Simulation summary

KNaMoS4 in P2_1/m by r²SCAN+rVV10 -> mean K Bader volume 21.2 Å^3, mean Na Bader volume 9.7 Å^3, mean Mo Bader volume 14.2 Å^3, mean S Bader volume 34.3 Å^3
ScNb4Mn5 in P4/mmm by r2SCAN -> mean Sc Bader volume 12.8 Å^3, mean Nb Bader volume 15.0 Å^3, mean Mn Bader volume 16.3 Å^3
MnTiGeO6 in P4_2nm by r²SCAN+U -> mean Mn Bader volume 6.7 Å^3, mean Ti Bader volume 6.7 Å^3, mean Ge Bader volume 6.0 Å^3, mean O Bader volume 11.3 Å^3
La3Ge in Pnma by r2SCAN -> mean La Bader volume 33.0 Å^3, mean Ge Bader volume 34.7 Å^3
Cr4Al13Si4 in F-43m by r2SCAN -> mean Cr Bader volume 18.9 Å^3, mean Al Bader volume 11.9 Å^3, mean Si Bader volume 22.0 Å^3
C26H16N2S2 in P-1 by r²SCAN+rVV10 -> mean C Bader volume 10.2 Å^3, mean H Bader volume 6.4 Å^3, mean N Bader volume 15.9 Å^3, mean S Bader volume 24.7 Å^3
SrPd2InGa in P4/nmm by r2SCAN -> mean Sr Bader volume 19.0 Å^3, mean Pd Bader volume 24.3 Å^3, mean In Bader volume 22.7 Å^3, mean Ga Bader volume 17.1 Å^3
SnAs2Se4 in R-3m by r²SCAN+rVV10 -> mean Sn Bader volume 21.6 Å^3, mean As Bader volume 18.3 Å^3, mean Se Bader volume 27.4 Å^3
Co2AlGe in P4/mmm by r2SCAN -> mean Co Bader volume 14.2 Å^3, mean Al Bader volume 5.4 Å^3, mean Ge Bader volume 12.7 Å^3
FrCu2F6 in I4_1/amd by r2SCAN -> mean Fr Bader volume 39.2 Å^3, mean Cu Bader volume 7.6 Å^3, mean F Bader volume 13.4 Å^3
C9H20N4 in Cmc2_1 by r²SCAN+rVV10 -> mean C Bader volume 8.3 Å^3, mean H Bader volume 6.0 Å^3, mean N Bader volume 13.6 Å^3
Y2Cu3Al in P6_3/mmc by r2SCAN -> mean Y Bader volume 16.1 Å^3, mean Cu Bader volume 19.2 Å^3, mean Al Bader volume 15.3 Å^3